According to r²SCAN, an H atom (of a hydroxyl; nearest O at 0.972 and 2.17 Å; its O has Ga at 1.89 Å (which has 4 O), Ga at 1.92 Å (5 O)) at interstitial H (charge -1; as a hydroxyl; nearest metals Ga at 2.6 Å, Ga at 2.6 Å, Ga at 2.8 Å, Ga at 3.4 Å and Zn at 3.4 Å) in amorphous 2:3:1 indium-gallium-zinc oxide (remark: such values missed their lab check, which had only other elements; a learned potential made the glass; it may ionize in a larger cell; metals trap two of the electrons, and in HSE06 such forms are almost never as stable as charge +1) has a quadrupole coupling C_Q of ²H of 0.274 MHz and a field-gradient asymmetry η of 0.07.

According to r²SCAN, an O atom (bonded to 3 Ga; 2.57 Å from the defect) at an O vacancy holding one H (charge -1; as H on metal; the missing O was bonded to 3 Ga; nearest metals Ga at 2.0 Å, Ga at 2.2 Å, Ga at 2.2 Å, Ga at 3.4 Å and In at 3.5 Å) in amorphous In-Ga mixed oxide with a molar In-to-Ga ratio of 1:5 (remark: such values missed their lab check; a learned potential made the glass; it may ionize in a larger cell; metals trap two of the electrons, and in HSE06 such forms are almost never as stable as charge +1) has a quadrupole coupling C_Q of ¹⁷O of 6.17 MHz and a field-gradient asymmetry η of 0.73.

According to LAK with a full core hole on r2SCAN geometries, an O atom (neighbours Ga at 1.86 Å (which has 5 O), In at 2.01 Å (5 O), In at 2.21 Å (5 O)) in amorphous In-Ga oxide (In:Ga = 1:2) (defect-free, quenched sample 2, 1 eV broadening, energy scale calibrated to ZnO's measured peak) (remark: not checked against measurements; a learned potential made the glass) has a peak cross-section of the O K-edge absorption (1st of 4 peaks) of 0.69 Mb, a peak cross-section of the O K-edge absorption (2nd of 4 peaks) of 0.99 Mb, a peak cross-section of the O K-edge absorption (3rd of 4 peaks) of 0.71 Mb and a peak cross-section of the O K-edge absorption (4th of 4 peaks) of 0.56 Mb.

At the r2SCAN+rVV10 level, (0001)-oriented α-phase Al$_2$O$_3$ (initially adsorbate-free) with 2 Cl substituted per O removed, at 2.9 O removed per nm² (1.37 nm^2 surface supercell) (remark: a rebuilt layer, which a real surface needn't reach; from a provisional projection) shows a mean ICOHP of the intact back bonds to O before the modification (surface Al bonded to 1 Cl of the added atoms) of -6.14 eV and a mean ICOHP of the intact back bonds to O after the modification (surface Al bonded to 1 Cl of the added atoms) of -5.62 eV.

At the HSE06 level, an O vacancy with Mg in place of Hf beside it near the interface of monoclinic HfO2(001) on amorphous SiO2 (at a depth of 0.2 Å in monoclinic HfO$_2$ from interface 1) (remark: one site in one model; the defect moves or rebonds away from this site; a nearby site is lower; a lower state of another sort isn't counted; a hybrid's energy for a metal is a doubtful reference; not checked against measurements) shows a passivation reaction energy (negative if exothermic) exchanging atoms with hcp Mg and hcp Hf (Fermi level at mid-gap of monoclinic HfO2) of 5.64 eV.

At the HSE06 on r2SCAN geometries level, an In atom (bonded to 5 O; to 6 O without the defect; 4.00 Å from the defect) at an O vacancy (charge 0; the missing O was bonded to 2 In, 1 Ga and 1 Zn; nearest metals Zn at 1.7 Å, Ga at 2.0 Å, In at 2.4 Å, In at 2.6 Å and Ga at 3.2 Å) in amorphous In-Ga-Zn oxide (In:Ga:Zn = 4:1:1) (remark: such values missed their lab check, which had only other elements; a learned potential made the glass) shows a quadrupole coupling C_Q of ¹¹⁵In of 245 MHz.

According to G0W0@ωB97X-D3(BJ)//ωB97X-D3(BJ), gaseous IrH(PF3) (name: hydrido(trifluorophosphine)iridium) (remark: not checked against measurements) has a binding energy of occupied level 1 (counted from the highest, with levels of like energy grouped) of 7.9 eV, a binding energy of occupied level 2 (counted from the highest, with levels of like energy grouped) of 8.4 eV, a binding energy of occupied level 3 (counted from the highest, with levels of like energy grouped) of 9.4 eV, a binding energy of occupied level 4 (counted from the highest, with levels of like energy grouped) of 10.1 eV, a binding energy of occupied level 5 (counted from the highest, with levels of like energy grouped) of 12.9 eV and a binding energy of occupied level 6 (counted from the highest, with levels of like energy grouped) of 14.1 eV.

At the r2SCAN + T-matrix and Boltzmann transport level, a B-on-In substitution ($\mathrm{B_{In}}$) in wurtzite indium nitride (charge state +1, 1 unpaired electron, off-center B, free-carrier scattering neglected, defect concentration 1×10²⁰ cm⁻³) (remark: this method missed its lab check on dopants that give free carriers; the defect's scattering is probably a little low; leaves out scattering by the defect's spin or reorientation) shows a mean phonon-defect scattering rate (0.5 THz) of 0.052 ns⁻¹, a mean phonon-defect scattering rate (1 THz) of 0.81 ns⁻¹, a mean phonon-defect scattering rate (1.5 THz) of 4.4 ns⁻¹, a mean phonon-defect scattering rate (2 THz) of 18 ns⁻¹, a mean phonon-defect scattering rate (3 THz) of 67 ns⁻¹ and a mean phonon-defect scattering rate (4 THz) of 77 ns⁻¹.

According to TASK on r2SCAN geometries, monoclinic β-Ga$_2$O$_3$ (C2/m) with 1.67% of the Ga atoms replaced by As (6.3×10²⁰ cm⁻³) (ordered array of neutral impurities, 6 nearest-neighbor O, pure host's r2SCAN lattice, local symmetry C$_s$, spin-orbit coupling neglected) (remark: not checked against measurements; another form is close in energy, and other methods may prefer it) has a calculated mean energy of the impurity band in the gap (above the valence band edge) of 1.81 eV, a calculated bottom of the impurity band in the gap (above the valence band edge) of 1.77 eV, a calculated top of the impurity band in the gap (above the valence band edge) of 1.82 eV, a filling of the impurity band in the gap of 100 %, a share on As of the impurity band in the gap of 29 % and a share on As's neighbors of the impurity band in the gap of 59 %.

According to RPBE, Al/Ru(0001) (single adatom, 3% biaxial compression) (remark: not checked against measurements) has a hopping diffusion barrier in the easiest direction of 0.121 eV.

According to HSE06, the Ba-vacancy pair ($\mathrm{Ba_{Hf}}$–$\mathrm{Va_{O}}$) in m-hafnium oxide (charge -3, spin 1/2, on the O site with 3 Hf at a mean 2.08 Å, about C1 symmetry, nucleus: Hf with 6 O at 2.15 to 2.41 Å, with the most spin) has a net spin on the atom (in its Voronoi cell) of 0.398 electrons, a net s spin on the atom (in its PAW sphere) of 0.006 electrons, a net p spin on the atom (in its PAW sphere) of 0.006 electrons and a net d spin on the atom (in its PAW sphere) of 0.263 electrons.

According to r2SCAN+rVV10//rev-vdW-DF2, the reaction Ni(dmap)2* → Ni(CH3N(CH3)CH2C(CH3)O)(dmap)* + H* on Ni/Si-terminated NiSi(111) precovered with 1.3 dmap per nm² (1.54 nm² cell, dmap: 1-dimethylamino-2-propoxide) (remark: the same calculation in rev-vdW-DF2 missed its lab check on clean surfaces' barriers; the barrier may be far too high, as the path may not begin at the reactant's lowest pose; the clean surface was searched harder than the layer) has an energy of the transition state less that on the clean surface, both relative to the gas of 0.82 eV.